{"compound": "α-cristobalite SiO2(101) slab bearing 4.9 NH2 per square nanometer of surface", "system": "band of the symmetric Si-C stretch of CH3 bonded to Si (mixed with the bend of NH bonded to two Si; one mode per cell) at the reacting site after the step N-H* + SiMe3(NMe2) → N-SiMe3* + HNMe2, 1.6 nm² cell", "method": "r2SCAN+rVV10", "remark": "one of several forms of this termination; the product may have lower forms", "average length of the stretching bonds [Å]": 1.869, "longitudinal Cartesian force constant between the bonded atoms [eV/Å²]": 14.7}